Task: estimate the PBEsol result for hexagonal ZrNbN2 (space group P-6m2, hexagonal).
Answer: E_f -1.58 eV/atom

Q: What does PET-OMat-S (machine-learned potential) give for HgMgSe2 (space group R3m)?
A: The E_f is -0.71 eV/atom.

Q: What does PET-MAD-S 1.6 (machine-learned potential) give for sulvanite Cu3NbS4 (space group P-43m)?
A: The E_f is -0.74 eV/atom.

Task: estimate the r2SCAN+rVV10 result for rhombohedral InYN2 (space group R-3m, rhombohedral) (remark: doubtful: it includes the strain energy of another functional's geometry).
Answer: E_f -1.08 eV/atom